DFT results

r²SCAN gives monoclinic Ru1 Se1 Si1 (P2_1/c) a formation energy of -0.4 eV per atom.
r²SCAN predicts that tetragonal Cu2 Hg1 Mg1 Sn2 (P-4m2) has a redness a* less yellowness b* of -6.0.